compound; space group; system; functional; remark; a_iso(⁷³Ge) [MHz]; b(⁷³Ge) (hyperfine tensor with A∥ = a + 2b) [MHz]
diamond-cubic Ge; Fd-3m; interstitial Zn, at the measured lattice, charge +1, spin 1/2, about Td symmetry, nucleus: Ge with 4 Ge at 2.44 to 2.45 Å, 8.5 Å from the atom with the most spin, mean of 12 alike; PBEsol on HSE06 geometries; "probably depends on the cell's size; the isotropic part lacks core polarization"; -2.41; -0.08
argutite (GeO2); -; aluminum–gallium defect pair (Al_Ge–Ga_Ge), charge -1, spin 1/2, about Cs symmetry, nucleus: Ge with 6 O at 1.83 to 1.95 Å, 1.95 Å from the atom with the most spin; PBEsol on HSE06 geometries; the isotropic part lacks core polarization; 7.73; 0.17